formula & space group & theory & remark & ΔH$_{f}$ [eV/atom] \\
\hline
ScAgAu & I4mm & PBEsol & - & -0.63 \\
MgAg2GeS4 & I-4 & r²SCAN & - & -0.67 \\
AgRhS$_{2}$ & R$\bar{3}$m, No. 166 & MACE-MPA-0 (machine-learned potential) & - & -0.35 \\
TiV$_{3}$ & Fm$\bar{3}$m, No. 225 & LDA & - & 0.07 \\
VPt$_{5}$ & Cmmm, No. 65 & PBEsol & - & -0.36 \\
ScLiS$_{2}$ & P3m1, No. 156 & SOGGA & doubtful: it includes the strain energy of another functional's geometry & -1.73 \\
La$_{4}$ZnIn & P4/mmm, No. 123 & MS0 & doubtful: it includes the strain energy of another functional's geometry & -0.28 \\
KNaIn$_{2}$IBr$_{3}$ & Pm, No. 6 & PBEsol & - & -1.15 \\
Ag2HgSnTe4 & I-42m & r2SCAN+rVV10 & - & -0.14 \\
PbCd3Se2Te2 & Cm & PET-OMat-S (machine-learned potential) & - & -0.39 \\
TaRh & Cmcm, No. 63 & PET-MAD-S 1.6 (machine-learned potential) & - & -0.52 \\
Sc2TeSe3 & P-4m2 & HSE06 & doubtful: it includes the strain energy of another functional's geometry & -1.28 \\
LaIr$_{2}$B$_{2}$C & I4/mmm, No. 139 & LDA & - & -0.58 \\
ZrTi2S3Se3 & P3m1 & rVV10 & - & -1.34 \\
HfPtO$_{4}$ & I4$_{1}$md, No. 109 & r²SCAN & - & -2.14 \\
RbTl2InBr4 & P2/m & r²SCAN & - & -1.25 \\